Computed values

## Sc3InN4 (P-43m), +0.5% isotropic strain within the (111) plane
mBJ results
electron effective mass: 0.37 m_e

## KCa4AsO3 (P-6m2), -3% biaxial strain in the (10-10) plane, other dimensions held
DFT-PBE results
electron effective mass: 0.41 m_e

## Mo2SSe2Te (Cm), uniaxial [001] strain of -1.2%
r2SCAN+D3(BJ) results
electron effective mass: 0.63 m_e

## Li2N2S3O3 (C2), +2% [100] uniaxial strain, lateral dimensions fixed
PBE+D3 results
electron effective mass: 1.32 m_e